lead copper fluoride (Pb$_{2}$Cu$_{2}$F$_{15}$) in P321, no. 150 / r²SCAN / volume per atom 13.3 Å³/atom